{"compound": "elementary step AlCl₂F* → AlClF* + Cl* on D0₂₃-type ZrAl₃(110) with Al termination", "method": "optB88-vdW//rev-vdW-DF2", "remark": "the same calculation in rev-vdW-DF2 missed its lab check", "activation barrier from the adsorbed reactant [eV]": 0.21, "energy of the transition state relative to the gas-phase reactant [eV]": -2.09}
{"compound": "Al replacing Cu at the Σ5 [001](310) symmetrical tilt boundary of fcc Cu", "system": "one Al atom per 0.20 nm² of boundary, pulled along its normal at 0 K with the lateral lattice held, 40-site bicrystal 3.6 Å across at its narrowest with boundaries 12 Å apart, strain counted from the clean bicrystal's length", "method": "r²SCAN", "distance between the Al-Cu neighbours that the load stretches most (at 0% strain) [Å]": 2.91, "radius of the largest void, to the nearest nucleus (at 0% strain) [Å]": 2.0}
{"compound": "HF-induced Ti–O bond scission in Ti(OH)₃-OSi(OH)₃ (a cluster representing titanium silicate) in water", "system": "3 further explicit waters, etchant at 1 mol/L, a path on which the metal first binds the new group", "method": "ωB97M-V/SMD//B3LYP-D4", "remark": "this method missed its lab check; includes the metal's uptake of water; the metal may hold too few waters; forms with a further bridge, which can be much lower, were left out", "electronic energy of the product complex relative to the separated reactants [kJ/mol]": -92.4}
{"compound": "amorphous As2Se3", "system": "reaction As-As + HF → As-F + H-As of one molecule with one As-As bond, at one 2.57 Å bond picked for a low transition state, with the attacked As bonded to 2 Se and 1 As, and the leaving As to 2 Se and 1 As at angles of 93° and 104° to the bond", "method": "transition-state theory on r2SCAN+rVV10", "remark": "not checked against measurements; a learned potential made the glass; other bonds change too; the highest of 2 saddles; rough, as the saddle's unstable mode wasn't resolved; no tunnelling or back reaction", "log10 of the prefactor in s⁻¹ (including the zero-point term, 25 °C)": 12.3, "log10 of the rate constant in s⁻¹ (once the molecule is beside the bond, 400 °C)": 3.4, "log10 of the rate per bond in s⁻¹ (in equilibrium with the gas at 1 bar, 400 °C)": -0.5, "log10 of the prefactor in s⁻¹ (including the zero-point term, 400 °C)": 12.1, "log10 of the rate constant in s⁻¹ (once the molecule is beside the bond, 900 °C)": 7.1, "log10 of the rate per bond in s⁻¹ (in equilibrium with the gas at 1 bar, 900 °C)": 2.4}
{"compound": "gas-phase ion-pair formation e⁻ + Si(NMe2)3(OEt) → Si(NMe2)2(OEt)⁻ + NMe2⁺ (rearranged) + e⁻", "method": "r2SCAN-D4//ωB97X-D3(BJ)", "remark": "not checked against measurements", "thermochemical threshold energy at 0 K [eV]": 8.88}
{"compound": "β-Si3N4(0001) with 6.0 NH2 and 6.0 NH per nm²", "system": "band of the scissor of NH2 bonded to Hf and Si (one mode per cell) at the reacting site before the step N-Hf(NH2)(NEtMe)2* + NH3 → N-Hf(NH2)2(NEtMe)* + HNEtMe (earlier: Hf(NEtMe)4 binds at N-H and loses NEtMe as HNEtMe, then NH3 replaces the grafted group's NEtMe with NH2, releasing HNEtMe), 1.5 nm² cell", "method": "r2SCAN+rVV10", "remark": "such values missed their lab check in r2SCAN+rVV10", "harmonic wavenumber [cm-1]": 1577, "harmonic wavenumber with D in place of H [cm-1]": 1170}
{"compound": "dimerized Si(100)-(2×1) with one terminal Si-H bond per dimer atom", "system": "etch step (*Si)2SiBr2 + Br2(g) → (*Si)SiBr3 + *SiBr (Br2 breaking the Si-Si back bond; once the site has reacted with 1 HBr), 1.18 nm² cell", "method": "rev-vdW-DF2//r2SCAN+rVV10", "remark": "not checked against measurements", "adsorption energy before reaction (negative if bound) [eV]": -0.45, "reaction energy (from the separated reactants to the product) [eV]": -1.08, "reaction energy (from the separated reactants to the product, at the best site found) [eV]": -1.32}
{"compound": "reaction Hf(NH2)CpCl2* → Hf(NH2)Cl2* + (Cp)* on Hf/N-terminated HfN(100)", "method": "optB88-vdW//rev-vdW-DF2", "remark": "the same calculation in rev-vdW-DF2 missed its lab check; close to its periodic image, so may depend on the cell's size", "activation barrier from the adsorbed reactant [eV]": 0.81}
{"compound": "near-interfacial V_O defect with one S atom added, a-La₂O₃ on a-SiO₂", "system": "1.8 Å into the amorphous La2O3 from interface 1", "method": "HSE06", "remark": "one site in one model; the defect moves or rebonds away from this site; a lower structure may be missing; the passivant doesn't stay bonded at the defect; includes a wider rearrangement of the stack; an unsure charge correction; its depth differs with its charge; not checked against measurements", "passivation reaction energy (negative if exothermic) exchanging atoms with orthorhombic S8 (Fermi level at mid-gap of amorphous La2O3) [eV]": -1.21, "passivation reaction energy (negative if exothermic) from H2S, releasing H2 (Fermi level at mid-gap of amorphous La2O3) [eV]": -0.78}
{"compound": "bilayer of GaSe-type Ga2SSe (Se-Ga-Ga-S from the bottom) on GaS sliding from AbbA BccB to AbbA CaaC stacking", "system": "sites lettered from the bottom, anions in capitals, strained to a common lattice", "method": "optB86b-vdW", "remark": "not checked against measurements; sensitive to the choice of valence shells", "interlayer binding energy (in AbbA CaaC stacking) [meV/Å²]": 19.12, "sliding barrier (out of AbbA CaaC stacking) [meV per unit cell]": 14.54, "sliding barrier per area (out of AbbA CaaC stacking) [meV/Å²]": 1.270, "sliding barrier (out of AbbA BccB stacking) [meV per unit cell]": 11.49, "peak interlayer shear stress (out of AbbA CaaC stacking) [MPa]": 295}
{"compound": "amorphous In-Ga-Zn-O (In:Ga:Zn = 2:3:1)", "system": "Ga atom (bonded to 4 O; 3.83 Å from the defect) at an O vacancy holding one H (charge -1; as H on metal; the missing O was bonded to 2 In, 1 Ga and 1 Zn; nearest metals In at 1.7 Å, Zn at 2.2 Å, Ga at 2.3 Å, In at 3.1 Å and Ga at 3.4 Å)", "method": "LAK on r2SCAN geometries", "remark": "such values missed their lab check; a learned potential made the glass; it may ionize in a larger cell; metals trap two of the electrons, and in HSE06 such forms are almost never as stable as charge +1", "quadrupole coupling C_Q of ⁷¹Ga [MHz]": -16.0}
{"compound": "the aqueous cleavage of the In-N bond of In(NH2)2(NH3)-NHIn(NH2)2(NH3) (a cluster model of InN) by F⁻", "system": "3 further explicit waters, etchant at 1 mol/L, a path on which the metal first binds the new group", "method": "LC-ωPBE-D3(BJ)/SMD//B3LYP-D4", "remark": "this method missed its lab check; the change with temperature is unreliable; the metal has fewer neighbors than in many solids, so may react far more easily than its film; the metal may hold too few waters; ωB97M-V's barriers on metals are below measured ones; forms with a further bridge, which can be much lower, were left out", "log10 of the Eyring rate per bond in s⁻¹ (80 °C, 1 mol/L of etchant)": 5.4}
{"compound": "zincblende SiGe", "space_group": "No. 216", "system": "Ir-for-Si substitution, an ordered alloy, net spin 1 μB at charge 0 and 0 μB at charge -1", "method": "HSE06", "remark": "the same atoms are lower as another defect; the spin is unsure; such barriers missed their lab check, and real ones can be far lower", "Marcus capture barrier (electron capture at charge 0) [eV]": 0.01, "Marcus capture barrier (hole capture at charge -1) [eV]": 0.55}
{"compound": "a-HfO₂ (6.7 OH/nm²)", "system": "Si atom (in SiH2; bonded to 2 H, and to 2 O of the surface) of reacted SiH2 (turned into H3OSi (with OH from the slab, on O)), coverage 0.84 per nm²", "method": "r2SCAN on r2SCAN+rVV10 geometries", "remark": "one small patch, and a learned potential made the glass; other products may be lower; less sure, as electrons probably drifted into a level that the hole pulls down", "Bader charge of Si (with the core hole, counting its charge) [e]": 2.60, "adsorbate's gain of Bader electrons with the core hole (which overstates the charge transfer)": 0.54}
{"compound": "Sc in place of one Pd atom in the top plane of the Pd(111) surface", "method": "rev-vdW-DF2", "height of Sc above the clean surface's top atoms [Å]": 0.01, "displacement of Sc from the lattice site [Å]": 0.01, "distance from Sc to the nearest Pd [Å]": 2.74, "Bader charge of Sc [e]": 1.52, "largest displacement of a host atom [Å]": 0.04}
{"compound": "H-terminated Ge(111)", "system": "reaction CH3(g) + H* → CH4(g) (abstraction by a radical) at a surface Ge atom, 1.25 nm² cell", "method": "HSE06-D3(BJ)//r2SCAN+rVV10", "remark": "r2SCAN+rVV10 missed its lab check on barriers; its electronic state is in doubt; no saddle was found", "overall barrier (largest rise from any state to a later one, desorption included) [eV]": 0.13}